First-principles data

1. Cr1 F6 K2 Mg1 (I4/mmm): DFT (PBE) (remark: doubtful: the cell and its end members may not have kept one structure) mixing energy relative to KCrF3 and KMgF3 in the C2/m structure 10.82 meV atom⁻¹